## La2 Y5 in C2/c
r²SCAN results
nearest neighbours (Y–Y): 3.52 Å
nearest neighbours (La–Y): 3.59 Å

## Ca3 Ga4 Pd4 in I-43m
r²SCAN results
nearest neighbours (Pd–Ga): 2.38 Å
nearest neighbours (Ca–Ga): 3.15 Å

## Zr3TaAl2C2 in P3m1
r²SCAN results
nearest neighbours (Ta–C): 2.20 Å
nearest neighbours (Zr–C): 2.27 Å
nearest neighbours (Ta–Al): 2.89 Å
nearest neighbours (Zr–Al): 3.02 Å

## ruthenium(III) bromide in Pmmn
r2SCAN+rVV10 results
nearest neighbours (Ru–Br): 2.47 Å

## O3 Pd1 Rh1 in Cmmm
r²SCAN results
nearest neighbours (Pd–O): 1.93 Å
nearest neighbours (Rh–O): 1.96 Å

## Mg30 O32 Sr1 Zn1 in P4/mmm
r²SCAN results
nearest neighbours (Zn–O): 1.94 Å
nearest neighbours (Mg–O): 1.96 Å
nearest neighbours (Sr–O): 2.29 Å

## KLu(C2O4)2·4H2O in I41/a
r2SCAN+rVV10 results
nearest neighbours (H–O): 0.97 Å
nearest neighbours (C–O): 1.25 Å
nearest neighbours (Lu–O): 2.29 Å
nearest neighbours (K–O): 2.74 Å

## Fe2RhBr8 in Cm
r2SCAN+U+rVV10 results
nearest neighbours (Fe–Br): 2.30 Å
nearest neighbours (Rh–Br): 2.48 Å

## Eu1 Na1 Sn1 Tl1 in F-43m
r²SCAN results
nearest neighbours (Eu–Sn): 3.34 Å
nearest neighbours (Eu–Tl): 3.34 Å
nearest neighbours (Na–Tl): 3.34 Å

## Li4 O6 Pd1 Pu1 in C2
r2SCAN+U results
nearest neighbours (Li–O): 1.98 Å
nearest neighbours (Pd–O): 2.03 Å
nearest neighbours (Pu–O): 2.20 Å

## Ba6 Ga2 In1 in Immm
r²SCAN results
nearest neighbours (Ga–Ga): 2.46 Å
nearest neighbours (Ba–Ga): 3.45 Å
nearest neighbours (Ba–In): 3.71 Å

## Bi2 O8 Sb1 Y1 in Cmmm
r²SCAN results
nearest neighbours (Sb–O): 2.00 Å
nearest neighbours (Bi–O): 2.18 Å
nearest neighbours (Y–O): 2.23 Å

## magnesium metagermanate in Pbca
r²SCAN results
nearest neighbours (Ge–O): 1.71 Å
nearest neighbours (Mg–O): 2.01 Å

## Li2RhIn in F-43m
r²SCAN results
nearest neighbours (Li–Li): 2.71 Å
nearest neighbours (Li–Rh): 2.71 Å
nearest neighbours (Rh–In): 2.71 Å

## T2-phase Ta5GeB2
r²SCAN results
nearest neighbours (B–B): 2.11 Å
nearest neighbours (Ta–B): 2.41 Å
nearest neighbours (Ta–Ge): 2.67 Å

## MgGeWO6 in P-31c
r²SCAN results
nearest neighbours (Ge–O): 1.89 Å
nearest neighbours (W–O): 1.92 Å
nearest neighbours (Mg–O): 2.16 Å

## C1 La2 Si2 W2 in C2/m
r²SCAN results
nearest neighbours (W–C): 2.04 Å
nearest neighbours (W–Si): 2.57 Å
nearest neighbours (La–C): 2.76 Å

## F1 I1 Tl1 in P21/c
r2SCAN+rVV10 results
nearest neighbours (Tl–F): 2.50 Å
nearest neighbours (I–F): 2.59 Å

## Ga1 N5 O14 in C2
r2SCAN+rVV10 results
nearest neighbours (N–O): 1.12 Å
nearest neighbours (Ga–O): 1.90 Å

## Fe1 O15 P5 in P21/m
r2SCAN+U+rVV10 results
nearest neighbours (P–O): 1.48 Å
nearest neighbours (Fe–O): 1.98 Å

## N2 P1 Sr8 in C2/m
r2SCAN+rVV10 results
nearest neighbours (Sr–N): 2.35 Å
nearest neighbours (Sr–P): 2.98 Å

## Au1 S3 Sc1 Sn1 in Pnma
r²SCAN results
nearest neighbours (Au–S): 2.30 Å
nearest neighbours (Sc–S): 2.58 Å
nearest neighbours (Sn–S): 2.65 Å

## La2IrGa in P21/m
r²SCAN results
nearest neighbours (Ir–Ga): 2.71 Å
nearest neighbours (La–Ir): 2.90 Å

## Gd1 O2 Se1 Sm1 in P3m1
r²SCAN results
nearest neighbours (Gd–O): 2.30 Å
nearest neighbours (Sm–O): 2.33 Å
nearest neighbours (Gd–Se): 3.01 Å

## Zr3SiC2 in P63/mmc
r²SCAN results
nearest neighbours (Zr–C): 2.28 Å
nearest neighbours (Zr–Si): 2.85 Å

## Ca1 Cu1 Y1 Zn1 in P4mm
r²SCAN results
nearest neighbours (Y–Cu): 2.93 Å
nearest neighbours (Y–Zn): 3.03 Å
nearest neighbours (Ca–Cu): 3.19 Å

## Hf1 Mn1 Mo1 in Imma
r²SCAN results
nearest neighbours (Mo–Mo): 2.55 Å
nearest neighbours (Mo–Mn): 2.60 Å
nearest neighbours (Hf–Mn): 3.02 Å

## TiTa3(PO4)6 in P1
r2SCAN+U results
nearest neighbours (P–O): 1.48 Å
nearest neighbours (Ta–O): 1.94 Å
nearest neighbours (Ti–O): 1.99 Å

## Cu1 H12 I4 N4 in C2/m
r2SCAN+rVV10 results
nearest neighbours (N–H): 1.02 Å
nearest neighbours (Cu–N): 2.02 Å
nearest neighbours (H–I): 2.74 Å

## Al2 Fe1 Ir2 Ni1 Zr2 in P-4m2
r²SCAN results
nearest neighbours (Fe–Al): 2.68 Å
nearest neighbours (Ir–Al): 2.68 Å
nearest neighbours (Zr–Fe): 2.70 Å
nearest neighbours (Zr–Ir): 2.70 Å
nearest neighbours (Zr–Ni): 2.70 Å

## SrLa2Pt in R3m
r²SCAN results
nearest neighbours (La–Pt): 2.93 Å
nearest neighbours (Sr–La): 4.25 Å

## Ni31Si12 in P321
r²SCAN results
nearest neighbours (Ni–Si): 2.22 Å
nearest neighbours (Ni–Ni): 2.36 Å